First-principles data

Compound, System, Theory, Remark, Enthalpy at 298 K relative to the separated reactants [kJ/mol]
association complex formed by HfH(CH3O)3 and AlH3 in the gas phase before they exchange ligands to yield HfH2(CH3O)2 and AlH2(CH3O), spin multiplicity 1, PBE0-D3(BJ)//ωB97X-D3(BJ), not checked against measurements, -135.6
the product complex of the gas-phase protolysis Co(EtCp)2 + HCl → Co(EtCp)Cl + EtCpH, doublet; EtCpH: 1-ethylcyclopentadiene, PW6B95-D3(BJ)//ωB97X-D3(BJ), not checked against measurements, -20.0
intermediate of the gas-phase ligand exchange In(CH3)3 + Al(N(CH3)2)3 → In(N(CH3)2)(CH3)2 + Al(N(CH3)2)2(CH3), "singlet state, old and new bonds both present", ωB97M-V//ωB97X-D3(BJ), not checked against measurements, -102.4
encounter complex in the gas-phase protolytic reaction of RuF5 with HBr yielding RuBrF4 and HF, quartet spin state, PW6B95-D3(BJ)//ωB97X-D3(BJ), not checked against measurements, -74.2